According to r2SCAN+rVV10//rev-vdW-DF2, *CH2CHCCCHCHC + *O → *CHCHCCCHCHC + *OH on Ir(100) (remark: the same calculation in rev-vdW-DF2 missed its lab check) has an activation barrier from the separately adsorbed reactants of 1.16 eV.